Calculated properties

| Compound | Method | Remark | Shortest bond from adsorbate Al to surface Mo [Å] | Shortest bond from adsorbate Cl to surface Mo [Å] | Longest Al-Cl bond length within the adsorbate [Å] |
|---|---|---|---|---|---|
| AlCl2 adsorbate on Mo(321) | rev-vdW-DF2 | some starts fell apart, so it may be short-lived | 2.61 | 2.55 | 2.47 |